Q: What does DD-PBE0 on HSE06 geometries give for a defect pair of an oxygen vacancy and a silicon substitutional on hafnium (V(O)–Si(Hf)) in monoclinic HfO2 (charge +1, spin 1/2, on the O site with 3 Hf at a mean 2.08 Å, about C1 symmetry, nucleus: Hf with 6 O at 2.02 to 2.24 Å, with the most spin) (remark: hardly checked against measurements for such a metal; this charge is never the stable one; the orbital term is left out, and may be large; the isotropic part lacks core polarization)?
A: The A_iso(¹⁷⁷Hf) is 252 MHz and the ¹⁷⁷Hf anisotropic hyperfine parameter b (A∥ = a + 2b) is 15.5 MHz.